Computed values

Ti3C2Cl in P-3m1; PBEsol; square-wire resistivity ρ (w = 8 nm, T = 300 K): 45.9 micro-ohm cm
LiTi3N4 in Pm-3m; PBEsol; square-wire resistivity ρ (w = 8 nm, T = 300 K): 27.8 micro-ohm cm
Zr2TiB6 in P6/mmm; PBEsol; square-wire resistivity ρ (w = 8 nm, T = 300 K): 28.7 micro-ohm cm
Hf3RuOs2 in P-3m1; PBEsol; square-wire resistivity ρ (w = 8 nm, T = 300 K): 30.6 micro-ohm cm